RPBE//r2SCAN+rVV10 predicts that the reaction O-AlMe(OH)* + H2O → O-Al(OH)2* + CH4 (co-reactant's ligand exchange; following O-H* + AlMe3 → O-AlMe2* + CH4 and then O-AlMe2* + H2O → O-AlMe(OH)* + CH4; the grafted Al is bonded to one O and one OH of the surface) on OH-terminated α-cristobalite SiO₂(101) with 4.9 OH nm⁻² as single silanols (cell area 1.63 nm²) (remark: r2SCAN+rVV10 missed its lab check on barriers) has an intrinsic activation energy (adsorbed state to transition state) of 1.35 eV, a saddle-point energy relative to the reactant asymptote of 0.61 eV and a ΔE‡_rev (adsorbed products → TS) of 1.77 eV.

r2SCAN predicts that a Ga atom (bonded to 4 O at 1.86 to 1.91 Å) in amorphous Ga-Zn-O with Ga:Zn = 1:1 (quenched structure 3, no defects) (remark: such values missed their lab check; a learned potential made the glass; the sign means little, as η is near 1) has a ⁷¹Ga C_Q of -20.2 MHz and a quadrupole asymmetry parameter η of 0.97.